Simulation summary

PET-MAD-S 1.6 (machine-learned potential) gives CsCl-type PdAl ((001)-plane biaxial strain: +1.2%) a strain energy of 1.431 meV per atom and a mean biaxial stress (tension positive) of 1.346 GPa. DFT (r2SCAN) gives Ca2VAsO7 in Cm (+0.5% uniaxial strain along [100]) a strain energy of 0.121 meV per atom and a σ (uniaxial, tension positive) of 0.542 GPa. PET-OMAD-S (machine-learned potential) gives tetragonal SrNbNO2 in P4mm (+4.5% [100]/[001] shear strain) a strain energy of 6.187 meV per atom and a shear component of the stress tensor of 3.219 GPa. rigid-ion Morse (force field) predicts that alpha-PbO2-type germanium oxide in Pbcn ((001)-plane biaxial strain: -0.75%) has a strain energy of 1.550 meV per atom and a mean biaxial stress (tension positive) of -3.602 GPa. DFT-LDA predicts that tetragonal MgAl2Se4 in I-42m ((001)-plane biaxial strain: +1.5%) has a strain energy of 2.594 meV per atom and a mean biaxial stress (tension positive) of 1.180 GPa. PET-MAD-S 1.6 (machine-learned potential) predicts that rhombohedral CdAl4As4S in R3m ((0001)-plane biaxial strain: +1.5%) has a strain energy of 4.540 meV per atom and a mean biaxial stress (tension positive) of 2.040 GPa. BLYP predicts that tetragonal BaYF5 in P4/mmm ((001)-plane biaxial strain: -0.75%) has a strain energy of 0.964 meV per atom and a mean biaxial stress (tension positive) of -1.402 GPa. PET-MAD-S 1.6+D3(BJ) (machine-learned potential) predicts that HfSSe in P3m1 (-1.5% biaxial strain in the (0001) plane) has a strain energy of 4.938 meV per atom and a mean biaxial stress (tension positive) of -2.270 GPa.